Simulation summary

* B2 PdAl, +0.5% uniaxial strain along [111]: DFT-r2SCAN unit-cell parameter a 3.054 Å, volumetric mass density 7.777 g/cm3, mean distance to the closest neighbouring atom 2.641 Å, shortest Al–neighbor distance in the first coordination shell 2.641 Å, maximum first-shell Al–neighbour separation r_max 2.656 Å, average Poisson strain -0.132 % [expt.: unstrained PdAl (CsCl type, Pm-3m): a = 3.043 Å (high-temperature modification, X-ray diffraction); unstrained PdAl (cubic, Pm-3m): density 7.812 g/cm³ (phase stable above 1128 K, X-ray)]
* Sc2Zr3Co2 in C2/m, at 4.5 GPa: DFT-r2SCAN unit-cell parameter a 10.93 Å, lattice parameter b 3.281 Å, unit-cell parameter c 8.012 Å, volumetric mass density 6.097 g/cm3, mean distance to the closest neighbouring atom 2.569 Å, shortest Zr–neighbor distance in the first coordination shell 2.519 Å
* In7PAs4Sb2 in R3m: DFT-r2SCAN unit-cell parameter a 4.390 Å, unit-cell parameter c 75.39 Å, volumetric mass density 5.455 g/cm3, mean distance to the closest neighbouring atom 2.661 Å, shortest In–neighbor distance in the first coordination shell 2.567 Å, maximum first-shell In–neighbour separation r_max 2.837 Å
* In5N2Sb3 in Imm2, -1.6% uniaxial strain along [010]: DFT-r2SCAN unit-cell parameter a 3.486 Å, lattice parameter b 24.14 Å, unit-cell parameter c 5.613 Å, volumetric mass density 6.801 g/cm3, mean distance to the closest neighbouring atom 2.472 Å, shortest N–neighbor distance in the first coordination shell 2.133 Å